DFT results

Task: estimate the PET-OMat-S (machine-learned potential) result for SrGa2 (I41/amd).
Answer: ΔEf -0.46 eV/atom

Task: estimate the PET-MAD-S 1.6 (machine-learned potential) result for LiScSeS (P-6m2) (SL with (m, n) = (1, 1)).
Answer: ΔEf -1.76 eV/atom

Task: estimate the PET-OMAD-S+D3(BJ) (machine-learned potential) result for Ga2ScAlAs4 (Pm) (SL with (m, n) = (1, 1)).
Answer: ΔEf -0.35 eV/atom

Task: estimate the r2SCAN+D3(BJ) result for HfSnCl8 (P-1) (SL with (m, n) = (2, 2)).
Answer: ΔEf -1.65 eV/atom

Task: estimate the GGA-PBE result for h-ScN (remark: doubtful: it includes the strain energy of another functional's geometry).
Answer: ΔEf -1.88 eV/atom
Experiment gives ScN (Fm-3m) a formation enthalpy of -284.5 kJ/mol (single crystal, 298 K).

Q: What does PBE+D3(BJ) give for ZrSnSe4 (P2/m)?
A: The ΔEf is -0.80 eV/atom.

Q: What does optB88-vdW give for Ni7Sn2Si2 (P3m1) (SL with (m, n) = (4, 4)) (remark: doubtful: it includes the strain energy of another functional's geometry)?
A: The ΔEf is -0.23 eV/atom.

Q: What does GGA-PBEsol give for Li2CuHgSb2 (P3m1) (SL with (m, n) = (2, 2))?
A: The ΔEf is -0.29 eV/atom.

Q: What does GGA-PBEsol give for Mo2As2O (R-3m)?
A: The ΔEf is -0.18 eV/atom.

Task: estimate the GGA-PBE result for HfSiO4 (I41md) (remark: doubtful: it includes the strain energy of another functional's geometry).
Answer: ΔEf -2.96 eV/atom
Measurements on HfSiO4 (hafnon (zircon structure), I41/amd) find a formation enthalpy of -2050.6 kJ/mol (298 K, drop solution calorimetry).

Q: What does r²SCAN give for H2CaCdO2Cl2 (P3m1) (SL with (m, n) = (2, 2))?
A: The ΔEf is -1.81 eV/atom.

Q: What does PET-MAD-S 1.6 (machine-learned potential) give for InGaAl2AsP2Sb (Pm) (1 + 1 superlattice)?
A: The ΔEf is -0.40 eV/atom.

Task: estimate the r²SCAN result for ordered SnS1.5Te0.5 (C2).
Answer: ΔEf -0.34 eV/atom

Q: What does rVV10 give for PtPdTe4 (P2/m) (remark: doubtful: it includes the strain energy of another functional's geometry)?
A: The ΔEf is -0.27 eV/atom.

Q: What does BLYP give for Cu2In5Sn (P4mm)?
A: The ΔEf is 0.09 eV/atom.

Q: What does GGA-PBE give for ordered Mg0.5Zn0.5O (P4/mmm) (remark: doubtful: it includes the strain energy of another functional's geometry)?
A: The ΔEf is -1.96 eV/atom.